DFT results

When Ge3Si6C (Imm2) is calculated with r²SCAN+SOC (remark: doubtful: the average over energy may be far from the value at the Fermi level itself, and can even change the other way), the electronic DOS in a window of about ±0.4 eV centered on the Fermi energy is 0.051 states/eV per atom.
We ran TPSS on MoP2 (Cmc21) and found that its electronic DOS in a window of about ±0.4 eV centered on the Fermi energy is 0.183 states/eV per atom.
When a neutral strontium-site vacancy (9-fold site) in Sr8PtBi5 (I-4) (28 atoms per supercell) is calculated with DFT (r2SCAN), the electronic DOS in a window of about ±0.4 eV centered on the Fermi energy is 0.247 states/eV per atom.
We ran DFT (PBEsol) on a neutral Zr-on-Pd antisite in ZrTi2PdO (I4/mcm) (30-atom cell) and found that its electronic DOS in a window of about ±0.4 eV centered on the Fermi energy is 0.851 states/eV per atom.